First-principles data

PBEsol on r2SCAN geometries run on ScAl [Pm3̄m], Ni dissolved, Δμi ≤ 0 and vacancy E_f ≥ 0 as the only bounds on the rich limits, no limits from other compounds (remark: the same calculation in r2SCAN missed its lab check; may not be converged with the cell's size; this route is in doubt) finished: equilibrium activation energy of diffusion by Sc vacancies, from its most stable site (Sc-rich) = 3.98 eV, equilibrium activation energy of diffusion by Sc vacancies, from its most stable site (Al-rich) = 2.06 eV